Calculations on an In atom (neighbours O at 2.14, 2.14, 2.17, 2.25, 2.28 and 2.47 Å; nearest metal Zn at 3.02 Å; 5.07 Å from the defect) at an O vacancy (charge +1; the missing O was bonded to 1 In and 2 Ga; nearest metals Ga at 1.7 Å, In at 2.2 Å, Ga at 2.5 Å, Zn at 3.0 Å and Ga at 3.5 Å) in low-density non-crystalline InGaZnO4 (mass density 5.53 g/cm³) with r2SCAN (remark: not checked against measurements; a learned potential made the glass; it may ionize in a larger cell; this method's Ga and In couplings were 30 to 70% too small in two measured radicals; the isotropic part lacks core polarization; this form is never the stable one in HSE06) yield an A_iso(¹¹⁵In) of 55.2 MHz, a principal ¹¹⁵In hyperfine coupling constant of least magnitude of 54.0 MHz, a principal ¹¹⁵In hyperfine coupling constant of intermediate magnitude of 54.1 MHz and a principal value of A(¹¹⁵In) with the largest magnitude of 57.5 MHz.